Simulation summary

DFT (LDA) run on CaAg3Si (I4mm) finished: density of states within about 0.2 eV of the Fermi level = 0.452 states/eV per atom